{"compound": "SrTiPt₂Ga", "space_group": "I4̄m2, No. 119", "method": "HISS", "calculated band-gap energy [eV]": 0.00}
{"compound": "LaIr₃Ni₂", "space_group": "P6/mmm, No. 191", "method": "PBEsol+DMFT", "largest long-lived d-shell local moment in the paramagnetic state [Bohr magnetons]": 0.088, "max. d-shell μ_inst [Bohr magnetons]": 1.058, "mass enhancement factor": 1.159}
{"compound": "CaMnBr5Cl", "space_group": "P1", "method": "PBEsol+DMFT", "largest long-lived d-shell local moment in the paramagnetic state [Bohr magnetons]": 3.404, "max. d-shell μ_inst [Bohr magnetons]": 3.606}
{"compound": "ZrTe₂Cl₂", "space_group": "C2/m, No. 12", "method": "rev-vdW-DF2", "DOS within ~0.4 eV of EF [states/eV per atom]": 0.204}
{"compound": "SrS₃ (strontium trisulfide)", "space_group": "P4̄2₁m, No. 113", "method": "BEEF-vdW", "single-crystal elastic constant C44 [GPa]": 15.62, "ν_VRH": 0.261, "polycrystalline longitudinal sound velocity [km/s]": 4.347, "polycrystalline shear wave velocity [km/s]": 2.474, "Debye temperature from elastic constants [K]": 286.1}
{"compound": "As₄Se₃ (tetraarsenic triselenide)", "space_group": "R3̄m, No. 166", "system": "external pressure of 6 GPa", "method": "MACE-MPA-0+D3(BJ) (machine-learned potential)", "remark": "without LO-TO splitting", "maximum zone-center phonon frequency (no LO-TO splitting) [cm^-1]": 247}
{"compound": "ScAl₂Si", "space_group": "I4̄m2, No. 119", "method": "MACE-MPA-0 (machine-learned potential)", "remark": "without LO-TO splitting", "maximum zone-center phonon frequency (no LO-TO splitting) [cm^-1]": 332}
{"compound": "Mg₂Pt₆B", "space_group": "Fm3̄m, No. 225", "method": "DFT-LDA", "atomic volume [Å3/atom]": 14.2}
{"compound": "MgYPdSi₂", "space_group": "F222, No. 22", "method": "HISS", "DOS within ~0.4 eV of EF [states/eV per atom]": 0.184, "maximum phonon frequency at Γ (simulation cell) [cm^-1]": 496.8}
{"compound": "Mg₂ZrIn", "space_group": "P4/mmm, No. 123", "method": "r²SCAN", "formation energy per atom [eV per atom]": -0.26}
{"compound": "Sc₂ZrIn", "space_group": "P4/mmm, No. 123", "system": "(001)-plane biaxial strain: -1%", "method": "mBEEF", "atomic volume [Å3/atom]": 23.0}
{"compound": "NbPt₂", "space_group": "Immm, No. 71", "system": "+3% strain along the [010] axis, no transverse cell relaxation", "method": "HSE", "calculated band-gap energy [eV]": 0.00}
{"compound": "Na₃CrH₆", "space_group": "R3̄, No. 148", "method": "revTPSS", "magnetic moment per atom [μB/atom]": 0.30}
{"compound": "ScCu₄Al", "space_group": "F4̄3m, No. 216", "method": "r2SCAN+rVV10", "formation energy per atom [eV per atom]": -0.31}
{"compound": "L12 FePd₃", "system": "external pressure of 7.5 GPa", "method": "GGA-PBEsol", "remark": "without LO-TO splitting", "maximum zone-center phonon frequency (no LO-TO splitting) [cm^-1]": 245}
{"compound": "Ba₂Mg₂P₂O", "space_group": "P6₃/mmc, No. 194", "method": "GGA-PBEsol", "conduction-band effective mass [m0]": 0.34}
{"compound": "CuAu₃I₄", "space_group": "P4̄3m, No. 215", "method": "GGA-PBEsol", "K0 [GPa]": 47}
{"compound": "Ga₂Te₅ (digallium pentatelluride)", "space_group": "C2/m, No. 12", "method": "HSE06+D3(BJ)", "K0 [GPa]": 29}
{"compound": "AgGeP", "space_group": "R3m, No. 160", "system": "using the AgSiP cell parameters", "method": "HSE", "min. optical phonon freq. at Γ (imag. as negative) [cm^-1]": 58.62}
{"compound": "Li₂BaCdSb₂", "space_group": "C2/m, No. 12", "method": "r²SCAN", "formation energy per atom [eV per atom]": -0.79}
{"compound": "NiAgAl", "space_group": "Cmcm", "method": "GGA-PBEsol", "K0 [GPa]": 132}
{"compound": "Ba₃Lu₂Se₆", "space_group": "I4/mmm, No. 139", "method": "DFT-LDA", "conduction-band effective mass [m0]": 0.79}
{"compound": "BaAgAl₂Si", "space_group": "Imm2, No. 44", "method": "GGA-PBEsol", "DOS within ~0.2 eV of EF [states/eV per atom]": 0.256, "arithmetic mean of the Voigt and Reuss shear moduli [GPa]": 44.48, "Hill-averaged Young's modulus [GPa]": 109.2, "ν_VRH": 0.228, "polycrystalline longitudinal sound velocity [km/s]": 5.003, "polycrystalline shear wave velocity [km/s]": 2.970}
{"compound": "NaFeSe₂", "space_group": "I4̄m2, No. 119", "method": "HSE", "remark": "not the ground state", "calculated band-gap energy [eV]": 0.00}
{"compound": "Sc₄As₃Se", "space_group": "Cmmm, No. 65", "method": "LAK", "DOS within ~0.2 eV of EF [states/eV per atom]": 0.239}
{"compound": "LaLuS₂", "space_group": "P4/mmm, No. 123", "method": "HISS", "min. optical phonon freq. at Γ (imag. as negative) [cm^-1]": 77.81}
{"compound": "Fe₆GaGe", "space_group": "P4/mmm, No. 123", "method": "HISS", "magnetic moment per atom [μB/atom]": 2.30}
{"compound": "ordered Cd₀.₈Hg₀.₂Se₀.₄Te₀.₆", "space_group": "R3m, No. 160", "method": "PET-MAD-S 1.6+D3(BJ) (machine-learned potential)", "arithmetic mean of the Voigt and Reuss shear moduli [GPa]": 13.15, "Hill-averaged Young's modulus [GPa]": 35.83, "single-crystal elastic constant C11 [GPa]": 64.98, "single-crystal elastic constant C12 [GPa]": 33.60, "single-crystal elastic constant C13 [GPa]": 30.93, "single-crystal elastic constant C33 [GPa]": 68.54}
{"compound": "Ca₃MgAs₂N₆", "space_group": "P1, No. 1", "method": "r²SCAN", "conduction-band effective mass [m0]": 0.35}
{"compound": "In3AlSb4", "space_group": "P-4m2", "method": "HSE", "calculated band-gap energy [eV]": 0.75}
{"compound": "LiMgP", "space_group": "R3̄m, No. 166", "method": "GGA-PBEsol", "static dielectric constant ε0": 11.4}
{"compound": "MoCu₃", "space_group": "Pmm2, No. 25", "method": "r²SCAN", "crystal density [g/cm^3]": 9.369, "⟨dNN⟩ [angstrom]": 2.496, "unit-cell edge length a [angstrom]": 2.496, "lattice parameter b [angstrom]": 4.264, "lattice parameter c [angstrom]": 4.773, "mean Cu-site bond distance (CN = 12) [angstrom]": 2.620}